Calculated properties

compound, symmetry, method, colour CIELAB (L*), colour CIELAB (a*), colour CIELAB (b*), colour CIELAB (C*)
Al4ScV2, I4/mmm, DFT-r2SCAN, 79, -5, 6, 8